Calculated properties

formula & space group & theory & remark & hole mass (harmonic mean over directions) [m_e] \\
\hline
O₅Pt₂Y₂ & P4₂/m & r2SCAN & doubtful & 3.855 \\